Simulation summary

With DFT-r2SCAN, we obtain for Au7 Ca3 Sn3 (P6$_3$/m, hexagonal) an average Bader volume of Ca of 13.3 Å3, an average Bader volume of Au of 24.8 Å3 and an average Bader volume of Sn of 23.2 Å3. Calculations on CsAgAcBr5 (C2/c) with r2SCAN+rVV10 yield an average Bader volume of Cs of 40.1 Å3, an average Bader volume of Ag of 25.3 Å3, an average Bader volume of Ac of 25.7 Å3 and an average Bader volume of Br of 43.6 Å3.